First-principles data

crystal; case; theory; Ga(central)–As(leaving) bond length [Å]
first intermediate, Ga-As oxidation of Ga(OH)2(H2O)-AsH2 (GaAs cluster) by H2O2, aq.; "1 further explicit water, etchant at 1 mol/L, multistep oxidation; at this point: with the bond whole and a new group other than water on the metal"; B3LYP-D4/C-PCM; 2.419